formula  symmetry  case  functional  remark  result
SiO2-covered Si(110)  -  Si atom (bonded to 3 O at 1.62 to 1.63 Å and 1 Si at 2.55 Å; 1.3 Å from the defect's centre; 5.3 Å into the amorphous SiO2 from the interface) at an O vacancy (charge 0; 5.5 Å into the amorphous SiO2 from the interface) in a stack  HSE06 ΔSCF  atoms' shifts narrowly missed their lab check; one small model of the interface; the frozen core made Si's shifts 12% too large in test molecules; includes this model's interface dipole  core-level Si 2p binding-energy shift (relative to the mean line inside the Si without the defect) 3.50 eV
OH-terminated amorphous HfO2 (6.7 OH nm⁻²)  -  tetrakis(dimethylamido)hafnium adsorbed on a full inhibitor layer of hexamethyldisilazane (bound by SiMe3(NHSiMe3) + H* → SiC3H9* + SiC3H11N; 2.5 per nm²), cell footprint 1.19 nm², gas pressure set to 10 Pa  transition-state theory on r²SCAN+rVV10  not checked against measurements; one patch of a glass that a learned potential made; with estimated vibrations  log10 of the equilibrium fractional coverage by the intact molecule, ignoring reactions (250 °C) -8.3
bare (0001) face of ruthenium  -  reaction HfCp(NMe2)3 → Hf(C5H5)(NMe2)2* + NMe2* (HfCp(NMe2)3 = (cyclopentadienyl)tris(dimethylamido)hafnium) at a full inhibitor layer of ethanethiol (bound by EtSH → C2H5S* + ½ H2; 6.3 per nm²), less one molecule per cell,, cell footprint 1.57 nm², gas pressure set to 10 Pa  transition-state theory on optB88-vdW//r²SCAN+rVV10  not checked against measurements; from a constrained structure, not a true saddle; with estimated vibrations  log10 of the rate constant of the reaction from the adsorbed state in s⁻¹ (250 °C) -34.7
initially bare MgO(100), after replacing 5.7 O per nm² by 2 Br each  -  1.41 nm² cell  r²SCAN+rVV10  a rebuilt layer, which a real surface needn't reach  number of broken back bonds in the cell 8
MoO2Cl2 on the (110) surface of molybdenum precovered with 23.2 boron atoms per nm²  -  slab area 1.12 × 10⁻¹⁴ cm² per cell  rev-vdW-DF2  -  shortest bond from adsorbate Mo to surface B 2.47 Å; shortest bond from adsorbate O to surface B 1.34 Å; longest Mo-Cl bond length within the adsorbate 2.30 Å; longest Mo-O bond length within the adsorbate 1.92 Å
Ni3Pb2S2  R-3m  r2SCAN structure  DFT-HSE06  -  ballistic conductance per area (across the (0001) plane) 0.250 ×10¹⁵ S/m²; ballistic conductance per area (across the (10-10) plane) 0.335 ×10¹⁵ S/m²; ballistic conductance per area (across the (11-20) plane) 0.333 ×10¹⁵ S/m²; ballistic conductance per area (across the (10-11) plane) 0.324 ×10¹⁵ S/m²
W(110) at a terrace loading of 5.3 Cl/nm²  -  etch step *WCl3 + *Cl → WCl4(g) (the W is an adatom, and takes Cl from the terrace), periodic surface cell, 1.13 nm² in area  RPBE//r²SCAN+rVV10  not checked against measurements; a structure isn't fully relaxed  reaction energy (to the adsorbed product in its lowest form found) 0.04 eV
reduced-density amorphous InGaZnO4 (ρ = 5.24 g cm⁻³)  -  O atom (bonded to 1 In, 1 Ga and 1 Zn; 2.00 Å from the defect) at an O vacancy holding two H (charge +2; as one H on metal and a hydroxyl; the missing O was bonded to 1 In, 1 Ga and 1 Zn; nearest metals Ga at 1.6 Å, Zn at 2.0 Å, Zn at 3.0 Å, In at 3.0 Å and In at 3.6 Å)  HSE06 on r²SCAN geometries  such values missed their lab check; a learned potential made the glass  quadrupole coupling C_Q of ¹⁷O 4.11 MHz
reaction cyclo[C(CH2CH3)(SiH2)CHCHCHCH]* → (EtCp)* + SiH2* on IrSi(011)  -  -  non-spin-polarized r²SCAN+rVV10//rev-vdW-DF2  the same calculation in rev-vdW-DF2 missed its lab check; these minima needn't be the lowest  forward barrier from the local minimum just before the transition state 1.046 eV; reverse barrier from the local minimum just after the transition state 0.804 eV
indium gallium oxide (amorphous, 2 In per 1 Ga)  -  O atom (neighbours Ga at 1.86 Å (which has 4 O), Ga at 1.88 Å (4 O), In at 2.08 Å (5 O); 1.87 Å from the defect) at an O vacancy (charge +2; the missing O was bonded to 3 In and 1 Ga; nearest metals Ga at 2.1 Å, In at 2.4 Å, In at 2.6 Å, Ga at 3.2 Å and In at 3.3 Å)  HSE06 on r²SCAN geometries  such values missed their lab check; a learned potential made the glass  quadrupole coupling C_Q of ¹⁷O 6.23 MHz; field-gradient asymmetry η 0.13
transition state of the gas-phase abstraction Ru(Me-amd)2(CO)2 + H → Ru(CH3NC(CH2)NCH3)(Me-amd)(CO)2 + H2  -  doublet path; Me-amd: N,N'-dimethylacetamidinate  ωB97X-D3(BJ)  -  C-H distance (breaking bond) 1.34 Å; C-H Mayer bond order (breaking bond) 0.49; H-H distance (forming bond) 0.95 Å; H-H Mayer bond order (forming bond) 0.50
Ge monovacancy in the vicinity of the Si0.75Ge0.25(001)/SiO2 interface with Si0.75Ge0.25 epitaxially strained to Si  -  6.3 angstroms inside the Si0.75Ge0.25 from interface 1, at a site with 1 Ge and 3 Si bonds  DFT-HSE06  one site in one model; this method missed its lab check  vertical level above valence band of Si0.75Ge0.25 (charge 0 to -1) 0.64 eV; relaxation energy after the vertical transition (charge 0 to -1) 0.28 eV; vertical level above valence band of Si0.75Ge0.25 (charge -1 to 0) 0.12 eV; relaxation energy after the vertical transition (charge -1 to 0) 0.25 eV; mass-weighted displacement ΔQ between the charge states (0/-1) 6.8 amu^½ Å
gas-phase dissociative ionization e⁻ + SiCpMe3 → SiMe3 + Cp⁺ + 2 e⁻  -  -  B2GP-PLYP-D3(BJ)//ωB97X-D3(BJ)  not checked against measurements  thermochemical threshold energy at 0 K 11.44 eV
the reaction Ir(MeCp)(chd)(g) → Ir(s) + chd(g) + cyclo[C(CH2)CHCHCHCH](g) + 1/2 H2(g)  -  chd: 1,3-cyclohexadiene  optB88-vdW//rev-vdW-DF2  this method missed its lab check, putting depositions too far uphill  electronic reaction energy 0.69 eV; reaction free energy with each gas at 1 bar (200 °C) -0.66 eV; reaction free energy with each gas at 1 bar (300 °C) -0.90 eV; reaction free energy with each gas at 1 bar (400 °C) -1.15 eV
ZrN  #225  Pt atom occupying a Zr lattice site, rich limits from the elemental reference phases or the onset of spontaneous vacancy formation, neglecting secondary compound phases  PBEsol on r²SCAN geometries  not checked against measurements  solution energy (Zr-rich, Pt from bulk Pt) 5.29 eV; solution energy (N-rich, Pt from bulk Pt) 2.32 eV
gas-phase reaction e + TiH2F → TiHF + H⁺ + 2e  -  -  ωB97M-V//ωB97X-D3(BJ)  not checked against measurements; an electronic state is unsure  thermochemical threshold energy at 0 K 16.13 eV